Simulation summary

| Crystal | Symmetry | Method | SOC-induced valence-band spin splitting [meV] | Conduction-band spin splitting [meV] |
|---|---|---|---|---|
| C2H10AlB5N2O10 | Pc | r2SCAN + spin-orbit coupling | 0.00 | 0.00 |